Calculated properties

We ran r2SCAN on a (110)-oriented Pb2Sn2S3Se surface (space group P4mm, tetragonal) (5.9 Å film) and found that its surface energy is 0.1 J/m2.
When a neutral vacant Pt site (next to 5 Ni and 7 Pt) in Pt7Ni5 (space group P2/m, monoclinic) (24-atom cell) is calculated with r2SCAN, the average outward relaxation of the first-neighbor shell around the defect is -0.048 Å and the maximum host-atom displacement is 0.144 Å.
When a sheet of BiSbSeTe2 (space group Cm) (2 layers) is calculated with rVV10, the electron effective mass m* is 0.08 m_e.
When the (001) surface of V10Mn (space group C2/m) (4.9 Å film) is calculated with PBEsol, the density of electronic states g(E) within roughly 0.2 eV on either side of the Fermi level is 1.447 states/eV per atom, the spin polarization around the Fermi energy is -5.95 % and the maximum site-projected spin moment is 0.776 Bohr magnetons.
When SrPdAuSi2 (space group I-4m2, tetragonal) is calculated with PET-MAD-S 1.6 (machine-learned potential), the V/N is 19 Å³ per atom.
When Sc on the Ti site in TiWCoPt (space group Pmmm, orthorhombic) (1 in 8) is calculated with PBEsol, the density of electronic states g(E) within roughly 0.4 eV on either side of the Fermi level is 0.890 states/eV per atom.
We ran PBEsol on a neutral Mg vacancy in Mg2GdNi9 (space group R-3m) (36-atom cell, from the pure elements) and found that its formation energy is 2.8 eV.
When the (100) surface of Nb2NiGe2 (space group C2/m) (12.8 Å film) is calculated with HSE12s, the work function Φ is 4.3 eV.
We ran r2SCAN on Fe2PtPdNi2 (space group P4/mmm, tetragonal) and found that its net spin moment is 1.4 μB per atom.
We ran SevenNet-0 (machine-learned potential) on a (001)-oriented TaPt surface (space group Pmma, orthorhombic) (10.0 Å film) and found that its surface energy is 2.0 J/m2.
We ran HSE06 on a (010)-oriented Cs2Cu2SSe surface (space group Amm2, orthorhombic) (8.0 Å film) and found that its theoretical Eg^dir is 1.285 eV.
When La2CrFeB8 (space group Amm2) is calculated with TM (remark: doubtful: it includes the strain energy of another functional's geometry), the enthalpy of formation is -0.5 eV atom⁻¹.
We ran HSE06 on Co substituting for Fe in Fe3GaSi2 (space group P6/mmm) (16.7% Co) and found that its density of electronic states g(E) within roughly 0.4 eV on either side of the Fermi level is 0.256 states/eV per atom, its spin polarization around the Fermi energy is -11.44 %, its net spin magnetic moment per cell is 10.53 Bohr magnetons and its maximum site-projected spin moment is 2.451 Bohr magnetons.
When vanadium on the Ta site (site 1 of 2) in 4Hb-tantalum disulphide (1 in 12) is calculated with HSE06+D3(BJ) (remark: doubtful: the cells may be in different spin or electronic states, so their differences needn't come from the stated change), the density of electronic states g(E) within roughly 0.4 eV on either side of the Fermi level is 0.290 states/eV per atom, the spin polarization around the Fermi energy is -21.05 % and the net spin magnetic moment per cell is 6.907 Bohr magnetons.
We ran HSE03 on a neutral vacant O site in AgNO3 (lunar caustic) (space group R-3c, rhombohedral) (30-atom cell) and found that its theoretical largest Eg near the Fermi energy is 3.392 eV and its theoretical HOMO-LUMO energy gap ΔEHL is 3.392 eV.
We ran PBEsol on a (11-20)-oriented Mg4RhPd2Au surface (space group R-3m, rhombohedral) (6.7 Å film) and found that its surface energy is 1.3 J/m2.